Computed values

Q: What does transition-state theory on rev-vdW-DF2//r²SCAN+rVV10 (no better than guessing on published processes) give for the initial uptake of tricarbonyl(trimethylenemethane)ruthenium with no inhibitor on Co(0001), with a full layer of H in fcc hollows versus amorphous SiO2 with 4.1 OH per nm² (precursor at 10 Pa) (remark: this method missed its lab check on sticking probabilities; first steps on ideal surfaces, not a film's selectivity; one patch of a glass that a learned potential made; the limits are for a further step that takes 1 s or no time; the reference surface relaxed to a lower form; the slab has a lower form; this approach missed its lab check on selectivity; uptake on H-covered Co may be too low)?
A: The lower bound on log10[r(H/Co)/r(SiO₂)] at 250 °C is -15.5, the lower bound on log10[r(H/Co)/r(SiO₂)] at 350 °C is -13.4, the upper limit of log10 of the uptake rate on H-precovered Co divided by that on SiO₂ at 250 °C is -13.1 and the upper limit of log10 of the uptake rate on H-precovered Co divided by that on SiO₂ at 350 °C is -9.4.